First-principles data

compound  space group  system  theory  ¹⁷O A-tensor eigenvalue of smallest magnitude [MHz]  intermediate-magnitude principal value of the ¹⁷O hyperfine tensor [MHz]  ¹⁷O HFC principal value Aii (greatest in magnitude) [MHz]  core-polarization contribution to the ¹⁷O isotropic hyperfine coupling constant [MHz]
quartz (silica)  P3_221  nearest-neighbor Cu_{i}–C_{Si} pair, charge +2, spin 1/2, about C1 symmetry, nucleus: O with 2 Si at 1.62 to 1.64 Å, 2.49 Å from the atom with the most spin  HSE06 hybrid DFT  -4.73  -4.81  -10.2  1.00
α-alumina  R-3c  nearest-neighbor V_{O}–F_{O} pair, charge 0, spin 1/2, about C1 symmetry, nucleus: O with 4 Al at 1.85 to 2.02 Å, 3.05 Å from the atom with the most spin  HSE06 hybrid DFT  -34.8  -35.5  -51.3  3.38